Calculated properties

| crystal | symmetry | method | average DOS within approximately ±0.4 eV of the Fermi level [states/eV per atom] |
|---|---|---|---|
| Pd2Si | Pnma | WC | 0.196 |